Within r²SCAN, an In atom (bonded to 4 O and 1 H; to 5 O without the defect; 1.91 Å from the defect) at an O vacancy holding one H (charge +1; as H on metal; the missing O was bonded to 1 In, 2 Ga and 1 Zn; nearest metals Zn at 2.0 Å, Ga at 2.2 Å, In at 2.3 Å, Zn at 3.3 Å and Ga at 3.4 Å) in amorphous-phase InGaZnO₄ (remark: not checked against measurements; a learned potential made the glass; includes a lasting rearrangement of the glass; without the cell's charged background, about 0.2 eV higher per unit of positive charge; with the core hole its sign may differ) is found to have an initial-state In 1s core-level shift (CLS) from the mean In binding energy in the defect-free film of 0.04 eV and an In 1s binding energy shift in the initial-state approximation, relative to the same atom without the defect of 0.03 eV.